First-principles data

Compound  Space group  System  Method  Remark  Result
F6In2MnZn  No. 225  cadmium at the zinc position, 1 in 4  r2SCAN+rVV10  -  total spin magnetic moment of the cell 20 Bohr magnetons; largest single-site spin moment (m_max) 4.403 Bohr magnetons
Al3Ru  No. 136  silicon at the aluminum position (9-fold site), 1 in 24  BEEF-vdW  doubtful: the moment doesn't fit the electron count, so bands are partly filled on this k-mesh  total spin magnetic moment of the cell 0.611 Bohr magnetons; largest single-site spin moment (m_max) 0.066 Bohr magnetons
silver tetracyanoborate (AgBC4N4)  No. 215  chlorine at the carbon position, 6.25% Cl  DFT-PBEsol  -  total spin magnetic moment of the cell 1 Bohr magnetons; largest single-site spin moment (m_max) 0.792 Bohr magnetons
lithium indium sulfide (LiInS2)  No. 33  neutral lithium-on-indium antisite, 32-atom cell  r2SCAN+rVV10  -  total spin magnetic moment of the cell 2 Bohr magnetons; largest single-site spin moment (m_max) 0.391 Bohr magnetons
Ba3CaFe2O9  No. 164  nickel at the iron position, 1 in 6  DFT-PBEsol  -  total spin magnetic moment of the cell 4 Bohr magnetons; largest single-site spin moment (m_max) 2.132 Bohr magnetons
BiInTe  No. 62  antimony at the tellurium position, 1 in 8  PBEsol+D3  doubtful  total spin magnetic moment of the cell 0.312 Bohr magnetons; largest single-site spin moment (m_max) 0.084 Bohr magnetons
K2LiSb  Cmcm  Zn substituting for Li, 1 in 8  mBEEF  doubtful: the moment doesn't fit the electron count, so bands are partly filled on this k-mesh  total spin magnetic moment of the cell 0.750 Bohr magnetons; largest single-site spin moment (m_max) 0.059 Bohr magnetons
B4UW  No. 65  hafnium at the uranium position, 1 in 4  DFT (LDA)  doubtful  total spin magnetic moment of the cell 0.000 Bohr magnetons